Computed values

thiospinel NiCo2S4 by r2SCAN -> computed E_g 0.0 eV; vs observed: band gap = 0 eV (spinel, metallic, no gap)
MgHgZn2Se4 (I-42m) by DD-r2SCANH with spin-orbit coupling -> DD-r²SCANH E_g(min. direct) − E_g(fundamental) 0.00 eV
MnCo4 (R-3m) by r2SCAN -> formation energy -0.1 eV/atom
Cs2MgCdAu2Te4 (C222) by r2SCANh -> electronic dielectric constant 5.16, frequency of the softest optical mode at the Brillouin-zone center 21 cm⁻¹, max. Gamma-point phonon frequency (incl. LO/TO splitting) 261 cm⁻¹
CoBe2 (P-62m), (10-10) surface by r2SCAN (remark: perhaps lowered by a distortion) -> E_surf 2.2 J m⁻²
Ca2TaN3 (Cmc2_1) by r2SCAN -> bulk modulus K 95 GPa
CaMgSn2Te4 (P4mm) by r2SCAN+rVV10 -> formation energy -0.8 eV/atom
Re3CN (R3m) by r2SCAN -> magnetic moment 0.0 μB/atom
CaLu3CO3 (R3m) by r2SCAN -> computed E_g 0.0 eV
Pt2SnSb2Te (P2_1), temperature: 300 by r2SCAN+rVV10 (remark: without scattering by electrons) -> largest principal value of the r2SCAN BTE lattice thermal conductivity tensor at room temperature 12.71 W m⁻¹ K⁻¹, lattice contribution to the thermal conductivity at room temperature (directional average, single isotope per element, r2SCAN + BTE) 12.63 W m⁻¹ K⁻¹, lattice contribution to the thermal conductivity along a at room temperature (Boltzmann transport, r2SCAN functional) 12.35 W m⁻¹ K⁻¹, phonon thermal conductivity along b at room temperature from r²SCAN Boltzmann transport calculations 12.71 W m⁻¹ K⁻¹, lattice thermal conductivity along [001] at room temperature obtained by solving the BTE with r2SCAN force constants 12.15 W m⁻¹ K⁻¹
Li2Ti3Pd2AuIn3 (P3m1), (01-12) face by r2SCAN (remark: may be polar) -> E_surf 1.5 J m⁻²
SnS (Pnma) by HSEsol -> computed direct gap E_g^dir 1.32 eV, mass per unit volume 5.27 g/cm^3, energy above the convex hull of competing phases -84 meV atom⁻¹; vs observed: smallest direct gap = 1.3 eV (orthorhombic), density = 5.27 g/cm³
MnPtO4 (P2/c) by r2SCAN+U -> computed E_g 0.6 eV
Sr2MnWO6 (P21/c) by r2SCAN -> formation energy -2.8 eV/atom
NbAl2 (I4/mmm) by PBEsol -> magnetic moment 0.0 μB/atom
Sc7As3Se6 (P4/mmm) by r2SCAN -> bulk modulus K 76 GPa
BaV2P2O8 (R-3), temperature: 300 by Boltzmann equation in PET-OMat, on a structure that the potential relaxed and DFT didn't -> relative coherence contribution to the lattice thermal conductivity at room temperature (BTE, machine-learned potential) 14.25 %, proportion of heat-carrying phonon scattering due to 4-phonon interactions at room temperature (Peierls-Boltzmann equation, machine-learning force field) 11.2 %, thermal-conductivity-weighted median phonon mean free path at room temperature from the BTE with a machine-learning interatomic potential 4.4 nm, κ_lat (a axis, 300 K, MLIP-BTE) 2.72 W m⁻¹ K⁻¹, bb component of the lattice thermal conductivity tensor at room temperature (BTE with MLIP force constants) 2.72 W m⁻¹ K⁻¹, κ_L along c at room temperature (MLIP-BTE) 1.03 W m⁻¹ K⁻¹
YTa6O12 (Imm2) by r2SCAN, for the best-conducting or the mean polarisation (remark: above a zero of ε1 at 0.91 eV that is too damped to count) -> lowest plasmon energy for the electric field along the most conductive direction or averaged over directions 14.77 eV
Pt13Ag3 (P-6m2) by r2SCAN -> mass per unit volume 19.05 g/cm^3, energy above the convex hull of competing phases 60 meV atom⁻¹, energy of cohesion 5.12 eV/atom, D(E_F) 0.98 per eV per atom
Ag2GeTe3 (Cc) by Boltzmann transport at a constant relaxation time (r2SCAN's bands fitted to HSE06's, with spin-orbit coupling) -> transport effective mass of holes for p = 10²⁰ cm⁻³ at room temperature 0.56 m_e, S (p-type, 10²⁰ cm⁻³, 300 K, constant τ) 100 uV/K, ratio of the maximum n-type power factor along the best axis to the worst-axis power factor at the same carrier concentration and 300 K 1.5, thermoelectric power factor (PF) anisotropy ratio, best/worst axis, with hole doping optimised for the best axis (T = 300 K) 2.2, n-type Fermi surface complexity factor N_v*K* at 10²⁰ cm⁻³ and 300 K 1.7, N_v*K* for holes (p = 10²⁰ cm⁻³, T = 300 K) 1.6
Ta2Nb4GaAl3 (Amm2) by r2SCAN+rVV10 -> average volume per atom 17 A^3/atom
cubic antiperovskite Ca3GeO (Pm-3m), temperature: 300, doping: 18 by scattering in proportion to the density of states in r2SCAN with spin-orbit coupling -> n-type Seebeck coefficient S at 10¹⁸ cm⁻³ and 300 K (DOS-proportional scattering) -244 uV/K, Seebeck coefficient at room temperature and a hole concentration of 10¹⁸ cm⁻³ with a scattering rate proportional to the density of states 209 uV/K
half-Heusler TiNiGe, (111) face, no spin by r2SCAN+rVV10 -> E_surf 2.3 J m⁻²
Pb3MgS4 (P4/mmm) by r2SCAN -> bulk modulus K 57 GPa
ZnAl4ON4 (R3m) by r2SCAN -> mass per unit volume 3.83 g/cm^3, energy above the convex hull of competing phases 23 meV atom⁻¹, energy of cohesion 5.42 eV/atom
KTl3Te2SeS (P2_1), temperature: 300, bands: hse06, carriers: electrons, doping: 19 by AMSET without the carriers' screening of phonons (r2SCAN's bands fitted to HSE06's, without spin-orbit coupling) -> electron mobility at room temperature (AMSET) 68 cm² V⁻¹ s⁻¹, electron mobility μ_e at room temperature along the second-highest-mobility axis (AMSET) 50 cm² V⁻¹ s⁻¹, POP share of the total electron scattering rate at room temperature (pure crystal) 99 %, intrinsic electron–polar-phonon scattering rate at room temperature 79.7 per ps, AMSET-calculated mobility at room temperature for an electron concentration of 10¹⁹ cm⁻³ 59 cm² V⁻¹ s⁻¹, electron conductivity σ_n at room temperature (10¹⁹ electrons/cm³, AMSET) 95 S/cm
SnB4S7 (Pmn2_1) by r2SCAN -> formation energy -0.5 eV/atom
RbTlGa2Te3 (C2/m) by r2SCAN+rVV10 -> formation energy -0.6 eV/atom
SmAl2C2 (P6_3/mmc) by r2SCAN, from the optical spectrum -> plasma frequency of the conduction electrons 1.58 eV
In3S4 (Fd-3m) by r2SCAN -> 633 nm reflectivity contrast between light polarizations 0 points, average interband ε_2 from 800 to 2500 nm 2.0, average C_abs/V of a small sphere in water (λ = 700–1350 nm) 23.6 μm² per μm³, average C_abs/V of a small sphere in water (λ = 400–700 nm) 2.3 μm² per μm³
Sr4La5C18 (C2/c) by r2SCAN -> average volume per atom 18 A^3/atom
Mg2Au (P6_222), (10-10) face by r2SCAN -> WF 3.7 eV